{"compound": "MgRhZn", "space_group": "Amm2", "method": "r2SCAN", "reflectance at a wavelength of 450 nm [%]": 50, "reflectance at a wavelength of 550 nm [%]": 56, "reflectance at a wavelength of 633 nm [%]": 59, "reflectance at a wavelength of 650 nm [%]": 59}
{"compound": "MnCoP", "space_group": "Pnma", "method": "r2SCAN", "reflectance at a wavelength of 450 nm [%]": 54, "reflectance at a wavelength of 550 nm [%]": 53, "reflectance at a wavelength of 633 nm [%]": 51, "reflectance at a wavelength of 650 nm [%]": 51}
{"compound": "MgO6Pt2", "space_group": "P-31m", "method": "r2SCAN", "reflectance at a wavelength of 450 nm [%]": 20, "reflectance at a wavelength of 550 nm [%]": 17, "reflectance at a wavelength of 633 nm [%]": 15, "reflectance at a wavelength of 650 nm [%]": 16}
{"compound": "BaMg2Zn2Sn2", "space_group": "R-3m", "method": "r2SCAN", "reflectance at a wavelength of 450 nm [%]": 62, "reflectance at a wavelength of 550 nm [%]": 59, "reflectance at a wavelength of 633 nm [%]": 55, "reflectance at a wavelength of 650 nm [%]": 55}